Computed values

* gas-phase conversion of Sn(CH3)2I2 to Sn(CH3)I3 via protonolysis by HI with release of CH4: ωB97X-D3(BJ) length of the reacting Sn–C bond in the first reactant 2.11 Å, MBO of the reacting Sn–C bond in reactant 1 1.07, atomic charge of Sn in the first reactant from Hirshfeld population analysis 0.43 e, d(H–I) of the reacting bond in the second reactant 1.61 Å, Mayer bond order (MBO) of the reactive H–I bond in the second reactant 0.99